Calculated properties

r2SCAN run on amorphous InGaZnO4 (cooled at 270 K/ps), Zn atom (bonded to 4 O; to 5 O without the defect; 3.71 Å from the defect) at an O vacancy (charge 0; the missing O was bonded to 1 In, 1 Ga and 1 Zn; nearest metals Zn at 1.3 Å, Ga at 2.0 Å, In at 2.4 Å, Ga at 3.2 Å and Ga at 3.5 Å) (remark: not checked against measurements; a learned potential made the glass; with the core hole its sign may differ) finished: initial-state chemical shift of the Zn 1s binding energy from its mean in the defect-free film = 0.20 eV, Zn 1s binding energy shift in the initial-state approximation, relative to the same atom without the defect = 0.44 eV